{"formula": "SiH3 on O-precovered Ru(0001) (7.9 O/nm²)", "case": "lateral cell area: 1.02 nm²", "xc": "RPBE//rev-vdW-DF2", "remark": "the same calculation in rev-vdW-DF2 missed its lab check on clean surfaces", "formation energy w.r.t. SiH4(g) + H2(g) [eV]": -1.01, "coverage-induced change in adsorption energy from the clean surface (positive if weaker) [eV]": 0.94}
{"formula": "nitrogen-on-oxygen substitutional defect in InGaZnO4 (amorphous, 3 K/ps cooling)", "case": "EF = E_CBM, chemical potentials from ½N2 and ½O2, O site with bonds of 1.85 Å to Ga, 1.97 and 2.14 Å to Zn and 2.21 Å to In before substitution", "xc": "HSE06 (relaxed in HSE06)", "remark": "a learned potential made the glass; not checked against measurements, and a related check on crystals missed; one site in one model; includes a lasting rearrangement of the glass", "formation energy of the defect in the +1 charge state [eV]": 5.88}